First-principles data

We ran DFT (r2SCAN) on Ni₃Be₂ (space group I4/mmm, No. 139) (remark: the magnetic order is undecided) and found that its total magnetic moment per atom is 0.14 Bohr magnetons per atom.